When Hf2TiSe3Te3 (#156) (+4.5% uniaxial deformation along [11-20], cell otherwise fixed) is calculated with r2SCAN+D3(BJ), the lowest zone-centre optic mode frequency (negative when imaginary) is 15.42 cm^-1.